| crystal | space group | theory | theoretical energy band gap [eV] |
|---|---|---|---|
| PdRh2Mg6 | P-3m1 | r²SCAN | 0.00 |
| Au2MoTa3 | Amm2 | rSCAN | 0.00 |